Computed values

The (001) surface of TiSi2 [Cmcm] (C49 structure, axes a < c < b, 17.8 Å slab, relaxed in the 1×1 cell, cut between atomic planes 1.78 Å apart, with Ti and Si outermost on both sides, for the Si atom 1.80 Å below the outermost atom) was studied in r2SCAN, where its z − z_bulk (z along the outward surface normal) equals 0.08 Å, its in-plane shift Δr_∥ from the bulk lattice site equals 0.01 Å, its net Bader charge equals -0.50 e and its minimum Si-Si distance equals 2.443 Å.

Within r2SCAN, Nb(111) surface [Im-3m, cubic] (Nb atom 1.49 Å beneath the top atom of a relaxed 1×1 slab, 16.2 Å thick, cleaved across a 0.95 Å interlayer gap) (remark: r2SCAN probably overstates the clean faces' magnetism) is found to have a z − z_bulk (z along the outward surface normal) of 0.04 Å, an in-plane shift Δr_∥ from the bulk lattice site of 0.00 Å, a net Bader charge of 0.21 e, a minimum Nb-Nb distance of 2.819 Å and an atomic magnetic moment of 0.13 μ_B.